DFT results

- AgTeF6 (space group P-31c): r2SCAN density of states within about 0.4 eV of the Fermi level 0.210 states/eV per atom
- Zr$_{5}$InPb$_{3}$ (space group P6$_{3}$/mcm), Ga on the In site, sublattice concentration 1/4: r2SCAN density of states within about 0.4 eV of the Fermi level 0.624 states/eV per atom
- FeAl$_{6}$ (space group Cmcm), Ni on the Fe site, sublattice concentration 1/4: r2SCAN+rVV10 density of states within about 0.4 eV of the Fermi level 0.354 states/eV per atom
- Au3InGaSb (space group P21/m): HSEsol density of states within about 0.4 eV of the Fermi level 0.313 states/eV per atom
- Ir3Co4 (space group R3m), Ru substituting for Co (site 3 of 4), 6.25% Ru: PBEsol density of states within about 0.4 eV of the Fermi level 1.226 states/eV per atom, spin polarisation near the Fermi level -22.66 %, net spin moment of the cell 24.32 μB, largest spin moment on one atom 1.820 μB
- Co$_{6}$AgCu (space group C2/m), neutral vacant Ag site, 32-atom supercell: PBEsol density of states within about 0.4 eV of the Fermi level 1.190 states/eV per atom, spin polarisation near the Fermi level -72.23 %, net spin moment of the cell 40.86 μB, largest spin moment on one atom 1.784 μB
- Ge9Si2C (space group P3m1), neutral Ge vacancy (site 7 of 9), 48-atom cell: HSE06 density of states within about 0.4 eV of the Fermi level 0.079 states/eV per atom
- Ba$_{3}$Mn$_{2}$S$_{6}$ (space group Fmmm), La on the Ba site (8-fold site), sublattice concentration 1/9: r2SCAN density of states within about 0.4 eV of the Fermi level 0.290 states/eV per atom, spin polarisation near the Fermi level 79.75 %, net spin moment of the cell 25.11 μB, largest spin moment on one atom 3.904 μB
- K2TiFeO6 (space group P4mm), neutral O vacancy (next to 1 Fe), 40-atom cell: r2SCAN (remark: doubtful) density of states within about 0.4 eV of the Fermi level 0.156 states/eV per atom, spin polarisation near the Fermi level 33.79 %, net spin moment of the cell 11.65 μB
- LaZnAsN (space group P6$_{3}$mc): PBEsol density of states within about 0.4 eV of the Fermi level 0.789 states/eV per atom
- Cu$_{3}$InO$_{6}$ (space group C2/m), Hg on the Cu site (4-fold site), sublattice concentration 1/9: HISS density of states within about 0.4 eV of the Fermi level 0.068 states/eV per atom, spin polarisation near the Fermi level -100 %, net spin moment of the cell 11 μB, largest spin moment on one atom 1.134 μB
- Nb$_{4}$ZnSnC$_{2}$ (space group P$\bar{6}$m2), Li on the Zn site, sublattice concentration 1/4: r2SCAN density of states within about 0.4 eV of the Fermi level 0.496 states/eV per atom